DFT results

- Pca2_1 HfO2 (110) slab in vacuum (8 cation layers), polar c axis, optimized in-plane lattice constants, as-cut surface areas used, unpassivated: r²SCAN+rVV10 (remark: the same calculation in HSE06 missed its lab check; the k-mesh can miss a band edge) bulk-referenced ionization potential (average of the two surfaces) 6.31 eV
- isolated slab with 8 metal-atom layers built from bulk P21/c ZrO2 in the (110) orientation, 2 F in place of one O, substitution density 3 per 39 Å² on each surface: one-shot HSE06 on r²SCAN+rVV10 orbitals and geometries (remark: not checked against measurements; the k-mesh can miss a band edge) ionisation energy (mean of both faces) 10.53 eV, electron affinity averaged over both surfaces 4.96 eV, calculated VBM–CBM gap (counting any surface states) 5.6 eV